A nearest-neighbor V_O–H_i pair in HfSiO4 [No. 141] (defect charge -2, electron spin 1/2, point symmetry ~C1) was studied in DD-PBE0 on HSE06 geometries, where its net spin on all the H atoms equals 0.12 electrons, its net spin on all the Hf atoms equals 0.55 electrons, its net spin on all the O atoms equals 0.23 electrons and its net spin on all the Si atoms equals 0.10 electrons.
A vacancy of Si next to interstitial H in alpha-quartz SiO2 [P3221] (charge +1, spin 1, about C1 symmetry) was studied in DD-PBE0 on HSE06 geometries, where its net spin on all the H atoms equals 0.00 electrons, its net spin on all the O atoms equals 2.00 electrons and its net spin on all the Si atoms equals 0.00 electrons.
Within r²SCAN on HSE06 geometries, interstitial H next to interstitial O in β-Si3N4 [P63/m] (charge 0, spin 1/2, about C1 symmetry) (remark: this charge is never the stable one) is found to have a net spin on all the H atoms of 0.02 electrons, a net spin on all the N atoms of 0.43 electrons, a net spin on all the O atoms of 0.56 electrons and a net spin on all the Si atoms of -0.01 electrons.
A nearest-neighbor N_O–H_i pair in monoclinic HfO2 [No. 14] (defect charge +1, S = 1/2, O position (3 × Hf, d_avg = 2.08 Å), ~C1 point symmetry) was studied in r²SCAN on HSE06 geometries (remark: this charge is never the stable one), where its net spin on all the H atoms equals 0.04 electrons, its net spin on all the Hf atoms equals 0.00 electrons, its net spin on all the N atoms equals 0.69 electrons and its net spin on all the O atoms equals 0.27 electrons.
A H_i center in MgO (0 charge state, S = 1/2, nearly tetrahedral (Td) symmetry) was studied in HSE06 (remark: this charge is never the stable one), where its net spin on all the H atoms equals 0.51 electrons, its net spin on all the Mg atoms equals 0.02 electrons and its net spin on all the O atoms equals 0.47 electrons.
Within DD-PBE0 on HSE06 geometries, a nearest-neighbor O_N–H_i pair in Si2N2O [No. 36] (defect charge +1, electron spin 1/2, point symmetry ~C1) (remark: this charge is never the stable one) is found to have a net spin on all the H atoms of 0.86 electrons, a net spin on all the N atoms of 0.09 electrons, a net spin on all the O atoms of 0.06 electrons and a net spin on all the Si atoms of 0.00 electrons.
Within PBEsol on HSE06 geometries, a nearest-neighbor N_O–H_i pair in monoclinic ZrO2 (defect charge -1, S = 1/2, O position (3 × Zr, d_avg = 2.09 Å), ~C1 point symmetry) (remark: this charge is never the stable one) is found to have a net spin on all the H atoms of 0.01 electrons, a net spin on all the N atoms of 0.00 electrons, a net spin on all the O atoms of 0.31 electrons and a net spin on all the Zr atoms of 0.68 electrons.
A H_i center in hexagonal La2O3 [No. 164] (0 charge state, S = 1/2, near-D3d symmetry) was studied in DD-PBE0 on HSE06 geometries (remark: this charge is never the stable one), where its net spin on all the H atoms equals 0.65 electrons, its net spin on all the La atoms equals 0.00 electrons and its net spin on all the O atoms equals 0.35 electrons.